DFT results

r²SCANh+SOC run on Rb2ThPbSeS3 [Pm], in the K2ThPbSeS3 lattice finished: calculated electronic band gap = 2.52 eV